Calculated properties

Calculations on a shorted capacitor of polar (Pca21) Hf0.5Zr0.5O2 (001) between N-ended TiN(111) electrodes (8 cation planes thick, ordered alloy, rock-salt TiN strained to fit the film, abrupt single-domain model, polarization counted from cubic fluorite, with 1/2 O added for each outermost cation at its top interface, polarized toward the top interface) with TASK on r2SCAN+rVV10 geometries (remark: not checked against measurements; an electrode reconstructed; an electrode reconstructed in the reference capacitor) yield a change in electron barrier height at the top interface relative to the stoichiometric interface of -1.66 eV.